First-principles data

## NbAg3Cl2F6 in C2/m
r²SCAN shifted to the HSE06 gap results
n at 589 nm along the indicatrix axis 28° from the crystallographic c axis: 1.73
refractive index n_b at 589 nm: 1.81
refractive index n at 30° from [100] (λ = 589 nm): 1.84

## Cu6OF11 in P1
DFT-r2SCAN results
net magnetization: 0.058 T
spin polarisation P(E_F): -90 %